Simulation summary

rhombohedral Hg4S2SeTe (R3m, no. 160) | DFT-PBEsol | bulk modulus 51 GPa
orthorhombic Ta3TiSi2 (Fmm2, no. 42), (001) in-plane biaxial strain of +1.5% | DFT-r2SCAN | volume 16.2 A^3/atom
monoclinic ZrCu2Te3 (C2/m, no. 12) | MACE-MPA-0 (machine-learned potential) (remark: without LO-TO splitting) | highest phonon wavenumber at q = 0 (without LO–TO splitting) 202 cm-1
orthorhombic CsPSSe2 (Immm, no. 71), uniaxial [100] strain of +1.6%, laterally clamped | r2SCAN+SOC | elastic strain energy 0.665 meV atom⁻¹ | applied uniaxial stress (σ > 0 for tension) 0.373 GPa